According to CCSD(T)//PBE0-D3(BJ), the gas-phase reaction SiMe3(iPr) → SiHMe3 + propene (remark: not checked against measurements) has a reaction enthalpy at 298 K of 111.2 kJ/mol.
At the ωB97M-V//ωB97X-D3(BJ) level, the gas-phase reaction HN(CH3)2 + cyclo[OSiH2OSiH2OSiH2] → CH3N(CH3)SiH2OSiH2OSiH2OH (second reactant: a molecular model of a siloxane ring of three Si; surface modeled: silica) (remark: not checked against measurements) shows a reaction enthalpy at 298 K of 12.8 kJ/mol, a Gibbs energy of reaction at 100 °C and 1 bar of 66.2 kJ/mol, a Gibbs energy of reaction at 200 °C and 1 bar of 81.0 kJ/mol, a Gibbs energy of reaction at 300 °C and 1 bar of 95.6 kJ/mol and a Gibbs energy of reaction at 400 °C and 1 bar of 110.0 kJ/mol.
At the PBE0-D3(BJ)//ωB97X-D3(BJ) level, the gas-phase reaction Si(CH3)3(N(CH3)2) + SiF(OH)(OSiH3)2 → Si(CH3)3(OSiF(OSiH3)2) + HN(CH3)2 (second reactant: a molecular model of a silanol beside a fluoride; surface modeled: silica) (remark: not checked against measurements) shows a reaction enthalpy at 298 K of -74.4 kJ/mol.
At the optB88-vdW//PBE0-D3(BJ) level, the gas-phase reaction Al(CH3CH(CH2)CH3)2(EtCp) → Al(CH3CH(CH2)CH3)2 + EtCp (remark: not checked against measurements) shows a reaction enthalpy at 298 K of 307.3 kJ/mol.